PbBiNiVO$_6$ (space group R3), double counting: following, bands: r2scan, kelvin: 600, wavelength: 633 | r2SCAN+DMFT at 600 K with no U on the anions | paramagnetic band gap in the DMFT optical calculation 1.9 eV | DMFT reflectance at 633 nm 33 % | α(633 nm) from DMFT 5.8 per μm | photon energy at α = 5 × 10⁴ cm⁻¹ for an insulator in DMFT 1.9 eV | α$_{sol}$ (200 nm insulator film, DMFT) 39 %
Gd$_2$CuTiO$_6$ (space group Pmc2$_1$) | r2SCAN+U | shear modulus of elasticity 63 GPa | elastic modulus (E) 164 GPa
ordered ZnTe$_{0.75}$Se$_{0.25}$ (space group P$\bar{4}$3m), temperature: 300, grain: 50 | r2SCAN+rVV10 | maximum directional lattice thermal conductivity at 300 K from the Boltzmann transport equation with r2SCAN 13.15 W m-1 K-1 | lattice contribution to the thermal conductivity at 300 K (directional average, single isotope per element, r2SCAN + BTE) 13.59 W m-1 K-1 | 4-phonon to total scattering rate ratio for heat-carrying modes (phonon BTE, r2SCAN, 300 K) 17.1 % | phonon mean free path at 50% cumulative lattice thermal conductivity at 300 K (BTE, r2SCAN) 206.0 nm | aa component of the lattice thermal conductivity tensor at 300 K (BTE with r2SCAN force constants) 13.15 W m-1 K-1 | BTE-calculated b-direction phonon thermal conductivity κ$_{ph}$ at 300 K in r2SCAN 13.15 W m-1 K-1
Bi$_{12}$SnO$_{20}$ (110) (space group I23) | r2SCAN (remark: may be polar) | surface energy per unit area 0.70 J m⁻²
Cd$_2$ZnSe$_3$ (space group Imm2) | r2SCAN+rVV10 | bulk modulus 58 GPa
Pb$_7$Sb$_2$F$_{20}$ (space group Imm2) | r2SCAN+rVV10 | V/N 16.2 Å³ per atom
ThCN (space group C2/m) | r2SCAN | shear modulus of elasticity 37 GPa | elastic modulus (E) 99 GPa
MgGaAlGeAs$_4$ (space group I$\bar{4}$) | r2SCANh | total magnetic moment per atom 0.00 μ_B/atom
CdPdO$_3$ (space group Cmcm) | r2SCAN+rVV10 | ΔE$_f$ -0.86 eV per atom
Sn$_2$SiS$_4$ (space group P2$_1$/c) | r2SCAN+rVV10 | total magnetic moment per atom 0.00 μ_B/atom
ordered ZnTe$_{0.5}$S$_{0.5}$ (space group I$\bar{4}$2d) | r2SCAN | shear modulus of elasticity 30 GPa | elastic modulus (E) 78 GPa
ThIr$_3$B$_2$ (space group P6/mmm) | r2SCAN | crystal density 16.49 g/cm^3 | E$_{hull}$ (compound itself excluded from the hull) 23 meV/atom | cohesive energy E$_c$ 7.36 eV per atom | total density of states (TDOS) at E$_F$ 0.31 per eV per atom